{"compound": "half-Heusler LuNiBi", "system": "mobile holes (h⁺)", "method": "r2SCAN + spin-orbit coupling", "remark": "The undoped crystal's own electrons and holes change the coefficient by 10 μV/K or more up to 10¹⁹ per cm³ at 300 K, up to 10²⁰ at 600 K and up to 10²⁰ at 900 K, and the second set's often at heavier doping and lower temperature too. Those values, of which some even have their sign reversed, hang on the gap, and on giving electrons and holes the same relaxation time. HSE06 gives these bands a gap of 0.09 eV", "Seebeck coefficient at 300 K (doping 1e+18 per cm³) [μV/K]": 83, "Seebeck coefficient at 300 K (doping 1e+19 per cm³) [μV/K]": 217, "Seebeck coefficient at 300 K (doping 1e+20 per cm³) [μV/K]": 87, "Seebeck coefficient at 300 K (doping 1e+21 per cm³) [μV/K]": 23}